transition-state theory on optB88-vdW//r²SCAN+rVV10 gives tricarbonyl(trimethylenemethane)ruthenium adsorbed on amorphous Al₂O₃ with 7.2 OH/nm² (at a gas pressure of 10 Pa, in a 1.11 nm² simulation cell) (remark: not checked against measurements; one patch of a glass that a learned potential made; the slab has a lower form) a log10 of the equilibrium fractional coverage by the intact molecule, ignoring reactions (250 °C) of -5.6.
transition-state theory on optB88-vdW//r²SCAN+rVV10 gives MoCl5 adsorbed on a full inhibitor layer of butylphosphonic acid (bound by BuPO3H2 + OH* → PC4H10O3* + H2O; 3.4 per nm²) on amorphous SiO₂ with 4.1 OH/nm² (at a gas pressure of 10 Pa, in a 1.45 nm² simulation cell) (remark: not checked against measurements; one patch of a glass that a learned potential made; the slab has a lower form; with estimated vibrations) a log10 of the equilibrium fractional coverage by the intact molecule, ignoring reactions (400 °C) of -7.1.
transition-state theory on rev-vdW-DF2//r²SCAN+rVV10 gives H2O adsorbed on a full inhibitor layer of hexamethyldisilazane (bound by SiMe3(NHSiMe3) + H* → SiC3H9* + SiC3H11N; 2.5 per nm²) on amorphous HfO₂ with 6.7 OH/nm² (at a gas pressure of 10 Pa, in a 1.19 nm² simulation cell) (remark: r2SCAN+rVV10 missed its lab check on layers' densities and losses; one patch of a glass that a learned potential made) a log10 of the equilibrium fractional coverage by the intact molecule, ignoring reactions (250 °C) of -4.6.
transition-state theory on r²SCAN+rVV10 predicts that MoO2Cl2 adsorbed on a full inhibitor layer of (dimethylamino)trimethylsilane (bound by SiMe3(NMe2) + H* → SiC3H9* + C2H7N; 3.0 per nm²) on hydroxylated m-ZrO₂(1̄11) slab carrying 4.5 bridging OH per nm² (at a gas pressure of 10 Pa, in a 1.33 nm² simulation cell) (remark: not checked against measurements; with estimated vibrations) has a log10 of the equilibrium fractional coverage by the intact molecule, ignoring reactions (400 °C) of -11.2.
transition-state theory on optB88-vdW//r²SCAN+rVV10 gives tetrakis(dimethylamido)hafnium adsorbed on a full inhibitor layer of aniline (bound by aniline → C6H6N* + ½ H2; 4.3 per nm²), less one molecule per cell, on pristine NiAl(110) (at a gas pressure of 10 Pa, in a 0.92 nm² simulation cell) (remark: not checked against measurements; crowded by its periodic images; with estimated vibrations) a log10 of the equilibrium fractional coverage by the intact molecule, ignoring reactions (250 °C) of -5.6.
transition-state theory on r²SCAN+rVV10 predicts that tricarbonyl(trimethylenemethane)ruthenium adsorbed on a full inhibitor layer of butylphosphonic acid (bound by BuPO3H2 → PC4H10O3* + ½ H2; 5.9 per nm²), less one molecule per cell, on bare Mo(110) (1.54 nm² cell, gas at 10 Pa) (remark: not checked against measurements; the reference layer relaxed to a lower form; with estimated vibrations) has a log10 of the equilibrium fractional coverage by the intact molecule, ignoring reactions (250 °C) of -10.6.
transition-state theory on r²SCAN+rVV10 gives (ethylcyclopentadienyl)(pyrrolyl)ruthenium adsorbed on bare C54-TiSi2(001) (1.57 nm² cell, gas at 10 Pa) (remark: not checked against measurements; the adsorbed molecule has a nearly broken bond; the slab has a lower form) a log10 of the equilibrium fractional coverage by the intact molecule, ignoring reactions (250 °C) of 0.0.
transition-state theory on HSE06-D3(BJ)//r²SCAN+rVV10 predicts that H2 adsorbed on a full inhibitor layer of ethanol (bound by EtOH + OH* → C2H5O* + H2O; 4.1 per nm²) on amorphous TiO₂ with 4.1 OH/nm² (at a gas pressure of 10 Pa, in a 1.46 nm² simulation cell) (remark: r2SCAN+rVV10 missed its lab check on layers' densities and losses; one patch of a glass that a learned potential made) has a log10 of the equilibrium fractional coverage by the intact molecule, ignoring reactions (250 °C) of -7.3.
transition-state theory on HSE06-D3(BJ)//r²SCAN+rVV10 gives methoxo(methyl)bis(methylcyclopentadienyl)hafnium adsorbed on a full inhibitor layer of acetic acid (bound by AcOH + NH2* → C2H3O2* + NH3; 4.3 per nm²) on amorphous Si3N4 with 4.3 NH2 and 4.3 NH per nm² (1.16 nm² cell, gas at 10 Pa) (remark: not checked against measurements; one patch of a glass that a learned potential made; the slab has a lower form; with estimated vibrations) a log10 of the equilibrium fractional coverage by the intact molecule, ignoring reactions (250 °C) of -7.4.
transition-state theory on r²SCAN+rVV10 predicts that CF3COOH adsorbed on Cu (111), bare (at a gas pressure of 10 Pa, in a 0.88 nm² simulation cell) has a log10 of the equilibrium fractional coverage by the intact molecule, ignoring reactions (250 °C) of -7.5.
transition-state theory on optB88-vdW//r²SCAN+rVV10 gives SiH3Cl adsorbed on bare Ge(100), with buckled dimers (p(2×2)) (1.28 nm² cell, gas at 10 Pa) (remark: not checked against measurements) a log10 of the equilibrium fractional coverage by the intact molecule, ignoring reactions (250 °C) of -7.1.
transition-state theory on r²SCAN+rVV10 predicts that (diisopropylamino)silane adsorbed on a full inhibitor layer of butanethiol (bound by BuSH → C4H9S* + ½ H2; 5.7 per nm²) on Ru (0001), bare (at a gas pressure of 10 Pa, in a 1.57 nm² simulation cell) (remark: not checked against measurements; with estimated vibrations) has a log10 of the equilibrium fractional coverage by the intact molecule, ignoring reactions (250 °C) of -10.6.
transition-state theory on rev-vdW-DF2//r²SCAN+rVV10 gives (dimethylamino)trimethylsilane adsorbed on AlN(0001), with NH2 on three in four of the top Al atoms and NH3 on the rest (1.00 nm² cell, gas at 10 Pa) (remark: not checked against measurements; the polar slab has an unscreened field) a log10 of the equilibrium fractional coverage by the intact molecule, ignoring reactions (250 °C) of -8.8.
transition-state theory on r²SCAN+rVV10 gives (cyclopentadienyl)tris(dimethylamido)hafnium adsorbed on a full inhibitor layer of 1,3-dimethylimidazol-2-ylidene (bound by IMe → C5H7N2* + ½ H2; 3.4 per nm²), less one molecule per cell, on W (110), bare (at a gas pressure of 10 Pa, in a 1.48 nm² simulation cell) (remark: not checked against measurements; with estimated vibrations) a log10 of the equilibrium fractional coverage by the intact molecule, ignoring reactions (250 °C) of -6.3.
transition-state theory on r²SCAN+rVV10 gives (cyclopentadienyl)trimethoxohafnium adsorbed on Si(100)-(2×1), with one H on each dimer atom (1.18 nm² cell, gas at 10 Pa) (remark: not checked against measurements) a log10 of the equilibrium fractional coverage by the intact molecule, ignoring reactions (250 °C) of -10.9.
transition-state theory on optB88-vdW//r²SCAN+rVV10 gives MoCl5 adsorbed on a full inhibitor layer of aniline (bound by aniline + OH* → C6H6N* + H2O; 2.7 per nm²), less one molecule per cell, on amorphous MoO3 with 4.1 OH per nm² (a model of molybdenum's native oxide) (1.46 nm² cell, gas at 10 Pa) (remark: not checked against measurements; one patch of a glass that a learned potential made; with estimated vibrations) a log10 of the equilibrium fractional coverage by the intact molecule, ignoring reactions (400 °C) of -0.4.